DFT results

formula, space group, case, theory, m_e* [m_e]
trigonal Mg2O3Zn, "P-3m1, No. 164", +1% [0001] uniaxial strain, LDA, 0.30
monoclinic ordered Na0.25Li1.75O, "Cm, No. 8", "+1% (010) biaxial strain, out-of-plane dimension fixed", revTPSS, 0.60